monoclinic hafnium oxide [P2₁/c], nearest-neighbor Zr_Hf–La_Hf pair, charge +2, spin 3/2, about C1 symmetry, nucleus: O with 1 Zr at 2.05 Å, 1 Hf at 2.22 Å, 1 O at 2.31 Å and 1 La at 2.36 Å, 5.96 Å from the atom with the most spin / DD-PBE0 on HSE06 geometries / isotropic hyperfine parameter a for ¹⁷O: -19.8 MHz / A_dip(¹⁷O) (A∥ = A_iso + 2A_dip): -26.6 MHz / electric quadrupole interaction constant eQV_zz/h of O-17: -8.94 MHz / spin density integrated over the atom's Voronoi cell: 0.511 electrons
OCFO(a) → CFO(a) + O(a) on the Cu(111) facet / harmonic transition-state theory on optB88-vdW//rev-vdW-DF2 (remark: the same calculation in rev-vdW-DF2 missed its lab check on barriers) / log10 of the forward rate constant in s⁻¹ at 200 °C: -7.8 / log10 of the forward rate constant in s⁻¹ at 300 °C: -4.2 / log10 of the forward rate constant in s⁻¹ at 400 °C: -1.8 / log10(k_rev/s⁻¹) at 300 °C, per site at unit coverages: 6.6
gallium nitride, nearest-neighbor Fᵢ–Li_Ga pair, spin-polarized, total moment 0 μB at charge state -1 and 1 μB at charge state -2 / HSE (remark: a lower electronic state was found; from an extrapolated curve; such values missed their lab check) / lattice relaxation energy in charge state -2, starting from the relaxed structure of charge state -1: 4.16 eV
Mo thermal ALD on Mo(111) (precursor: Mo(allyl)Cp(CO)2, reactant: H₂O), doses: 10 Pa for 2 s then 100 Pa for 10 s, with 5 s purges / a mean-field microkinetic model on RPBE//rev-vdW-DF2 (worse than guessing on published processes) (remark: this model missed its lab check; the precursor already loosens a ligand as it lands; the model has no sink for the precursor's carbon, so any that stays limits growth; no sign that the precursor is stable; saturation is unsure, as dense layers rebuild the surface) / maximum deposition temperature within the ALD window, scanned from 50 to 400 °C: 400 °C
3C-SiC [F-43m], W on Si's site, net spin 1 μB at charge +1 and 2 μB at charge 0 / r²SCAN + one-dimensional multiphonon theory with HSE06 coupling (remark: from an extrapolated curve; other routes probably dominate; such values missed their lab check badly, and real capture can be far faster) / direct multiphonon electron capture cross-section at room temperature, charge state +1: 3.5e-19 cm²
α-AlF₃(011̄2), six-coordinated site, reaction AlCl* + F* + HCl(g) → AlCl2* + HF(g) at a top Al atom (originally bonded to 6 F), lateral cell area of 1.92 nm² / HSE06-D3(BJ)//r²SCAN+rVV10 (remark: not checked against measurements; a state may be metastable) / energy change on ligand uptake: 0.81 eV
B-for-Si substitution near the SiO₂/Si₃N₄ interface, 0.8 Å from interface 2 in a-SiO₂, coordinated by 1 N and 3 O / HSE (remark: one site in one model; one charge is only metastable; this method missed its lab check; includes rebonding) / 1D configuration coordinate offset ΔQ, charge states +1/0: 11.7 amu^½ Å
(0001)-oriented ruthenium with 1.3 × 10¹⁴ chlorine atoms/cm² added to its bare surface, recoil ejection of RuCl from the surface, kick along the outward normal to the group fragment of 1 Ru and 1 Cl as a whole with ligands that it shared with its neighbours, which has 9 Ru-Ru and 2 Cl-Ru bonds to the surface and whose Ru lies 1.95 Å below the highest atom, 0.76 nm² cell at 0 K / r²SCAN molecular dynamics (remark: this method missed its lab check on differences between elements' cohesive energies; the threshold for a recoil of one of its atoms alone could be quite different) / threshold energy for recoil ejection: 8.61 eV / ratio of the recoil energy threshold to the removal energy with atoms held fixed: 1.00